DFT results

[DFT (PBEsol)] FeNi2Pt in No. 139, Va_Ni^{0} defect (site 2 of 2), supercell size: 48 atoms, reference: pure elements: formation enthalpy = 1.68 eV
[BEEF-vdW] BaGe2Pd in No. 166, Va_Pd^{0} defect, supercell size: 52 atoms, reference: pure elements (remark: doubtful: it includes the strain energy of another functional's geometry): formation enthalpy = 1.49 eV
[DFT-LDA] O7P2V in No. 1, Va_O^{0} defect (site 1 of 4), supercell size: 40 atoms, reference: pure elements (remark: doubtful: it includes the strain energy of another functional's geometry): formation enthalpy = 3.06 eV
[r2SCAN meta-GGA] InSb2Te4, Va_In^{0} defect in a sheet, supercell size: 28 atoms, reference: pure elements (remark: doubtful): formation enthalpy = 0.09 eV
[MACE-MPA-0+D3(BJ) (machine-learned potential)] AlRuTaV in No. 216, neutral vanadium antisite on the ruthenium site, supercell size: 32 atoms, reference: pure elements: formation enthalpy = 1.06 eV
[r2SCAN meta-GGA] In5Al3N8 in Pm, neutral In vacancy (site 2 of 4), 32-atom cell, from the pure elements: formation enthalpy = 6.19 eV
[MS1] Al2AsIn4N5 in No. 8, Va_N^{0} defect (next to 4 In), supercell size: 36 atoms, reference: pure elements (remark: doubtful: it includes the strain energy of another functional's geometry): formation enthalpy = 1.24 eV
[r2SCAN meta-GGA] Zr5S2 in P-1, neutral Zr vacancy (3-fold site), 28-atom cell, S-rich: formation enthalpy = 0.90 eV